At the LDA level, monoclinic CaMgCu (space group P2₁/c, monoclinic) shows an average DOS within approximately ±0.4 eV of the Fermi level of 0.557 states/eV per atom.
At the HSE06 level, a neutral missing Mo atom (v_Mo) (site 1 of 4) in tetragonal TaMo₇ (space group P4/mmm, tetragonal) (32-atom cell) shows an average DOS within approximately ±0.4 eV of the Fermi level of 0.493 states/eV per atom.